DFT results

Compound; Space group; System; Functional; Remark; Result
LaAlS3; Pna21; -; r2SCAN+rVV10; -; compression modulus 61 GPa
OsIrSiP7; P1; -; r2SCAN; -; formation energy from the elements -0.5 eV atom⁻¹
HfPtGe; P6_3mc; (10-13) face; r2SCAN; may be polar; surface energy γ 2.0 J/m²
Pt3Ga2Si4; C2/m; -; r2SCAN; -; "modulus of elasticity in shear 35 GPa; modulus of elasticity 98 GPa"